DFT results

Formula	Symmetry	lab value	Theory	Enthalpy of formation [eV per atom]
rutile (TiO2)	-	formation enthalpy = -944 kJ/mol (rutile, 298 K)	DFT-PBEsol	-3.11
NaBTeO5	No. 33	-	DFT-r2SCAN	-1.75
PbZn8Ge3O16	No. 3	-	DFT-r2SCAN	-1.63
Li6TlSn8Br24	No. 2	-	HSEsol	-1.03
SrCaY8Th2C15	No. 10	-	DFT-PBEsol	-0.26
CdTeI6	No. 148	-	r2SCAN+rVV10	-0.28
ScInSe3	No. 161	-	DFT-r2SCAN	-1.27
TaWN	No. 129	-	DFT-r2SCAN	-0.83
InAl2As3	I-4m2	-	r2SCAN+rVV10	-0.51
Zr3TiO	No. 221	-	DFT-r2SCAN	-1.16
Ta3Re4Al	No. 139	-	DFT-PBEsol	-0.31
Hf6Sn3C4	No. 194	-	DFT-r2SCAN	-0.83